First-principles data

Calculations on a (0001)-oriented HfPt₁₁B₃ surface in P6̄m2 (slab: large) with r²SCAN yield a r²SCAN ΔE_ads(C) of 2.07 eV, a r²SCAN ΔE_ads(O) of -0.57 eV and an E_ads(C) − E_ads(O) (r2SCAN) of 2.64 eV. With HSEsol, we obtain for PbCu₁₆Be₇Ge₇SiTe₃₂ in P1 a calculated E_gap of 0.79 eV.